PBEsol predicts that Li2PbS3 (Imm2) has a shear modulus (Hill average) of 10.86 GPa, a Young's modulus (Hill average) of 29.24 GPa, a Poisson's ratio (Hill average) of 0.346, a longitudinal speed of sound in a polycrystal of 3.437 km/s and a transverse speed of sound in a polycrystal of 1.666 km/s. AM05 gives KLi2F3 (Immm) a volume of 11.8 Å³ per atom. HSE06 predicts that tetragonal BSi2As (I-42d) (-0.75% isotropic strain within the (001) plane) has a volume of 15.9 Å³ per atom. r²SCAN gives In3As2Sb (Imm2) a formation energy of -0.33 eV per atom. PBEsol gives Cs2LaLuS4 (P-3m1) (remark: without LO-TO splitting) a highest zone-center phonon frequency of 274 cm⁻¹. r²SCAN gives tetragonal NaLiGa2S4 (I-4) a formation energy of -1.16 eV per atom. PBEsol gives RaPH (R3m) a volume of 25.8 Å³ per atom. PBEsol predicts that orthorhombic Sr2CdSb2 (Cmc21) has a formation energy of -0.86 eV per atom. HSE06 gives Al2SiSe (I-42d) (on the lattice of Al2SiTe) a calculated smallest direct gap of 1.986 eV. PBEsol+D3(BJ) gives CaMgTe2 (R-3m) (-1.2% biaxial strain in the (0001) plane) a calculated smallest direct gap of 2.308 eV. r²SCAN gives WRh4Al3 (P4/mmm) a formation energy of -0.88 eV per atom. TM predicts that L10 VPt has a density of states within about 0.2 eV of the Fermi level of 0.674 states/eV per atom and a mean Fermi velocity of 4.617 10⁵ m/s.